{"compound": "MoPd7", "space_group": "Fmmm", "system": "Zn substituting for Pd (next to 2 Mo and 10 Pd), 1 in 28", "method": "r2SCAN", "density of electronic states g(E) within roughly 0.4 eV on either side of the Fermi level [states/eV per atom]": 0.886}
{"compound": "Zr-Pd-Ag compound ZrPdAg", "space_group": "P6_3/mmc", "system": "neutral palladium antisite on the zirconium site (Pd_Zr), 36-atom cell, chemical potentials of the pure elements", "method": "HSE06", "remark": "doubtful: it includes the strain energy of another functional's geometry", "defect formation enthalpy ΔHf [eV]": 0.87}
{"compound": "MoVS2Se2", "space_group": "Pm", "method": "TM", "density of electronic states g(E) within roughly 0.4 eV on either side of the Fermi level [states/eV per atom]": 0.216, "spin polarisation in the vicinity of the Fermi level [%]": -15.17, "largest on-site spin moment [μ_B]": 0.873}
{"compound": "CaCu4Zn2", "space_group": "I4/mmm", "system": "(101) surface, 7.8 Å film", "method": "PBEsol", "work function [eV]": 4.46}
{"compound": "La4Pt3Ni", "space_group": "Pmm2", "system": "neutral La vacancy (next to 1 Ni and 6 Pt), 32-atom cell", "method": "PBEsol", "density of electronic states g(E) within roughly 0.4 eV on either side of the Fermi level [states/eV per atom]": 0.691}
{"compound": "Cs2Rb2HgBi2", "space_group": "R-3m", "system": "(11-20) surface, 6.4 Å film", "method": "PBEsol", "specific surface energy [J/m^2]": 0.17}
{"compound": "zirconium niobium gallium carbide (Zr3NbGa2C2)", "space_group": "P3m1", "method": "PBEsol", "density of electronic states g(E) within roughly 0.2 eV on either side of the Fermi level [states/eV per atom]": 0.360, "isotropic shear modulus μ (Hill approximation) [GPa]": 95.77, "Young's modulus E in the Hill approximation [GPa]": 236.3, "elastic stiffness c11 [GPa]": 275.1, "elastic stiffness c12 [GPa]": 77.47, "elastic stiffness c13 [GPa]": 96.19}
{"compound": "Ta7Ir", "space_group": "Pm-3", "system": "neutral Ta vacancy (14-fold site), 32-atom cell, Ta-rich", "method": "SevenNet-0 (machine-learned potential)", "defect formation enthalpy ΔHf [eV]": 2.88}
{"compound": "tantalum niobium silicide (TaNb2Si2)", "space_group": "P4/mbm", "system": "(100) facet, 13.4 Å thin film", "method": "HSE06", "remark": "doubtful: it includes the strain energy of another functional's geometry", "specific surface energy [J/m^2]": 2.68}
{"compound": "Ta-Ru-Co compound TaRuCo", "space_group": "P6_3/mmc", "system": "neutral tantalum-site vacancy (V_Ta), cell size N_atoms = 36", "method": "PBEsol", "density of electronic states g(E) within roughly 0.4 eV on either side of the Fermi level [states/eV per atom]": 0.961, "spin polarisation in the vicinity of the Fermi level [%]": -6.79, "total spin moment ms of the cell [μ_B]": 2.447, "largest on-site spin moment [μ_B]": 0.933}
{"compound": "Y6AsN2S2", "space_group": "C2/m", "method": "MS-B86bl", "calculated energy band gap [eV]": 0.00}
{"compound": "IrCo3Ag3Cu", "space_group": "P-4m2", "system": "Zn substituting for Ir, 1 in 4", "method": "PBEsol", "density of electronic states g(E) within roughly 0.4 eV on either side of the Fermi level [states/eV per atom]": 1.017, "spin polarisation in the vicinity of the Fermi level [%]": -64.40, "total spin moment ms of the cell [μ_B]": 22.35, "largest on-site spin moment [μ_B]": 1.784}
{"compound": "antiperovskite Sr3GeO(100) surface", "space_group": "Pnma", "system": "7.1 Å thin film", "method": "HISS+SOC", "electron affinity χ [eV]": 1.63}
{"compound": "lanthanum lead iodide (La2PbI2)", "space_group": "R-3m", "method": "PET-OMat-S (machine-learned potential)", "remark": "doubtful: it includes the strain energy of another functional's geometry", "ΔHf [eV per atom]": -1.23}
{"compound": "nickel palladium carbide (Ni5PdC2)", "space_group": "C2", "method": "HSE06", "calculated energy band gap [eV]": 0.00}
{"compound": "rock-salt SrPo(001) surface", "system": "10.1 Å thin film", "method": "rev-vdW-DF2", "remark": "doubtful: it includes the strain energy of another functional's geometry", "specific surface energy [J/m^2]": 0.40}
{"compound": "Cr-Ru compound CrRu2", "space_group": "Pnma", "system": "(100) facet, 7.7 Å thin film", "method": "r2SCAN+rVV10", "work function [eV]": 4.48}
{"compound": "Mo-Ni-Rh compound Mo6NiRh", "space_group": "Pm-3", "method": "OFR2", "calculated energy band gap [eV]": 0.00}
{"compound": "Fe-Pt compound FePt2", "space_group": "P-62m", "system": "(10-10) facet, 19.1 Å thin film", "method": "PBEsol", "calculated energy band gap [eV]": 0.00}
{"compound": "Zr-Nb-V-Ir compound ZrNbV4Ir2", "space_group": "Pm", "method": "AM05", "remark": "doubtful: it includes the strain energy of another functional's geometry", "ΔHf [eV per atom]": -0.38}
{"compound": "titanium cobalt phosphide (TiCo2P2)", "space_group": "P-3m1", "system": "(11-20) facet, 3.6 Å thin film", "method": "LDA", "density of electronic states g(E) within roughly 0.2 eV on either side of the Fermi level [states/eV per atom]": 1.327, "spin polarisation in the vicinity of the Fermi level [%]": -41.09}
{"compound": "ThCuAsO", "space_group": "P4/nmm", "method": "MACE-MPA-0 (machine-learned potential)", "lowest optical-branch frequency at the BZ center (negative for an imaginary mode) [cm^-1]": 73.81}
{"compound": "niobium nickel silicide (NbNiSi)", "space_group": "P4/nmm", "system": "(100) facet, 5.3 Å thin film", "method": "LDA", "density of electronic states g(E) within roughly 0.2 eV on either side of the Fermi level [states/eV per atom]": 1.047}
{"compound": "CsLaSTe(11-20) surface", "space_group": "R3m", "system": "8.9 Å thin film", "method": "HISS", "electron affinity χ [eV]": 1.79}